Calculated properties

compound; symmetry; case; method; result
Al6PAs3Sb2; P1; sulfur substituting for arsenic (site 3 of 3), substitution level 1/6; PBEsol0; "calculated widest gap in the density of states around EF 0.658 eV; calculated energy of the lowest unoccupied state relative to the highest occupied state 0.000 eV"
Ge5Si; P21; -; GFN1-xTB (tight binding); "calculated widest gap in the density of states around EF 0.233 eV; calculated energy of the lowest unoccupied state relative to the highest occupied state 0.233 eV"
MgZnO2; P4/mmm; -; PBEsol+U; average volume per atom 9.6 Å3/atom
ScAlO3; R3c; -; GGA-PBE; calculated band gap 4.70 eV